Task: estimate the HSE06 on r2SCAN+rVV10 geometries result for hexagonal wurtzite GaN having Ca on 6.25% of its cation sites and compensating vacancies on 2.08% of its N sites (zero stress, one Ga45Ca3N47 SQS supercell, best unconstrained minimum-energy path found for switching 48 f.u.).
Answer: calculated energy gap (at the transition state) 2.14 eV

Q: What does RPBE//rev-vdW-DF2 give for splitting of chemisorbed CH3CH(CH3)OH into adsorbed CH3CH(CH3)O and a hydrogen adatom on Al-terminated Al3Ti(110) (remark: not checked against measurements)?
A: The reaction energy for separately adsorbed reactants and products is -0.60 eV.

Q: What does r2SCAN meta-GGA give for a Zn atom (bonded to 4 O; 3.83 Å from the defect) at interstitial H (charge -1; as H on metal; nearest metals Zn at 1.6 Å, In at 2.0 Å, In at 2.4 Å, Zn at 2.8 Å and Ga at 3.7 Å) in amorphous In-Ga-Zn oxide (In:Ga:Zn = 2:1:1) (remark: such values missed their lab check; a learned potential made the glass; usually not the lowest form at this charge; includes a lasting rearrangement of the glass)?
A: The ⁶⁷Zn quadrupole coupling C_Q (eQV_zz/h) is -23.5 MHz and the asymmetry η_Q of the quadrupole coupling tensor is 0.89.

Q: What does PBEsol on rescaled r2SCAN geometries give for the Al_Cu + N_i defect complex in Cu (Fm-3m) (supercell, N_sites = 108) (remark: not checked against measurements; only an order of magnitude, with no vibrational entropy)?
A: The log₁₀ K_eq for the pairing reaction X + Y ⇌ XY at 100 °C (dilute limit, concentrations normalized per host atom) is 5.5 and the log₁₀ K_eq for the pairing reaction X + Y ⇌ XY at 400 °C (dilute limit, concentrations normalized per host atom) is 3.4.